DFT results

Q: What does LDA give for a 2D sheet of PtZrSe2Te2 (remark: doubtful: it includes the strain energy of another functional's geometry)?
A: The formation energy is -0.6 eV atom⁻¹.

Q: What does PBE give for PdHgP4 (Pc) (remark: doubtful: it includes the strain energy of another functional's geometry)?
A: The formation energy is 0.0 eV atom⁻¹.

Task: estimate the LDA result for AuSb2GaTe5 (P-3m1, no. 164) (P-3m1 ordered phase, 33% dissimilar pairs) (remark: doubtful: it includes the strain energy of another functional's geometry).
Answer: formation energy -0.1 eV atom⁻¹

Task: estimate the PBE result for Be8NbCr3 (P3m1).
Answer: formation energy -0.2 eV atom⁻¹

Q: What does PET-OMat-S (machine-learned potential) give for WTaC (P3m1, no. 156)?
A: The formation energy is -0.4 eV atom⁻¹.

Task: estimate the r2SCAN result for Ti3VO8 (P2/m).
Answer: formation energy -3.1 eV atom⁻¹

Q: What does LDA give for AlBe (P-6m2, no. 187)?
A: The formation energy is 0.4 eV atom⁻¹.

Q: What does LDA give for Zr2Sr2Se3Te3 (Amm2, no. 38) (remark: doubtful: it includes the strain energy of another functional's geometry)?
A: The formation energy is -1.3 eV atom⁻¹.

Task: estimate the PBE result for Ti3SnPb2O9 (P4/mmm, no. 123).
Answer: formation energy -2.3 eV atom⁻¹

Q: What does PBEsol give for MoWAl2N4 (P3m1)?
A: The formation energy is -0.7 eV atom⁻¹.

Q: What does PBE give for TaBiMg2N4 (I-4m2, no. 119)?
A: The formation energy is -0.5 eV atom⁻¹.

Task: estimate the PET-MAD-S 1.6 (machine-learned potential) result for ZnHg2N2 (I4/mmm, no. 139).
Answer: formation energy 0.8 eV atom⁻¹

Q: What does PBEsol give for a sheet of FeI2?
A: The formation energy is -0.3 eV atom⁻¹.

Q: What does PBE give for ordered NiGe0.5Si0.5 (P21/m, no. 11) (remark: doubtful: it includes the strain energy of another functional's geometry)?
A: The formation energy is -0.4 eV atom⁻¹.

Q: What does PET-MAD-S 1.6 (machine-learned potential) give for Al4AsN3 (Cm, no. 8)?
A: The formation energy is -1.0 eV atom⁻¹.

Q: What does PBE give for ZnCdMg2O4 (C2/m, no. 12) (remark: doubtful: the cell isn't fully relaxed)?
A: The formation energy is -1.8 eV atom⁻¹.

Q: What does PET-MAD-S 1.6 (machine-learned potential) give for Pb3Si2C3 (Pm)?
A: The formation energy is 0.8 eV atom⁻¹.

Task: estimate the PBE result for AlNbO4 (P21) (remark: doubtful: it includes the strain energy of another functional's geometry).
Answer: formation energy -2.7 eV atom⁻¹

Task: estimate the PBEsol result for WMoO5 (Cmmm, no. 65).
Answer: formation energy -1.9 eV atom⁻¹

Task: estimate the PET-OMat-S (machine-learned potential) result for Co2Th (P6/mmm, no. 191).
Answer: formation energy -0.2 eV atom⁻¹

Q: What does PBE give for MoTiHfN3 (P3m1, no. 156)?
A: The formation energy is -1.2 eV atom⁻¹.

Q: What does r2SCAN give for Ti6AlSiC4 (P-6m2) (remark: doubtful: it includes the strain energy of another functional's geometry)?
A: The formation energy is -0.9 eV atom⁻¹.

Q: What does SevenNet-0 (machine-learned potential) give for TiHfPb2O6 (Amm2, no. 38)?
A: The formation energy is -2.5 eV atom⁻¹.

Task: estimate the PET-OMAD-S+D3(BJ) (machine-learned potential) result for ordered Sc0.6Ga0.4N (C2/m, no. 12).
Answer: formation energy -1.4 eV atom⁻¹

Task: estimate the MACE-MPA-0 (machine-learned potential) result for Al2YScO6 (R3, no. 146).
Answer: formation energy -3.3 eV atom⁻¹

Experimentally, PbAg2GeS4 (phase not stated) has a formation enthalpy of -303.6 kJ/mol (298 K, saturated solid solution based on the compound, extrapolated from 240-290 C, EMF).
Task: estimate the PBEsol result for PbAg2GeS4 (Aem2, no. 39).
Answer: formation energy -0.2 eV atom⁻¹

Task: estimate the r2SCAN result for SnWS4 (P2/m) (remark: doubtful: it includes the strain energy of another functional's geometry).
Answer: formation energy -0.5 eV atom⁻¹

Q: What does PET-OMAD-S+D3(BJ) (machine-learned potential) give for ordered Ge1.5Sn1.5N4 (P-6, no. 174)?
A: The formation energy is 0.0 eV atom⁻¹.

As measured, LiNbO3 (R3c) has a formation enthalpy of -1338 kJ/mol.
Q: What does PBE give for ilmenite-type LiNbO3 (R-3) (remark: doubtful: it includes the strain energy of another functional's geometry)?
A: The formation energy is -2.6 eV atom⁻¹.

Task: estimate the SevenNet-0 (machine-learned potential) result for Au2O3Cl (R-3m, no. 166).
Answer: formation energy 0.0 eV atom⁻¹

Q: What does PBEsol give for PdFe3Na3O8 (R-3m, no. 166) (remark: not the ground state; doubtful: the cells may be in different spin or electronic states, so their differences needn't come from the stated change)?
A: The formation energy is -1.2 eV atom⁻¹.

Task: estimate the SevenNet-0+D3(BJ) (machine-learned potential) result for MoWSe2Te2 (P-6m2, no. 187).
Answer: formation energy -0.4 eV atom⁻¹